kesterite Ag$_{2}$ZnSiSe$_{4}$
functional: HSE
computed smallest direct band-gap energy E$_{g}$,dir: 1.98 eV
computed band-gap energy (incl. SOC): 1.92 eV

cubic TiV$_{2}$O$_{4}$ in #227
functional: HSE
computed smallest direct band-gap energy E$_{g}$,dir: 2.26 eV
crystallographic density D$_{x}$: 4.64 g cm⁻³
energy relative to competing phases: -10 meV/atom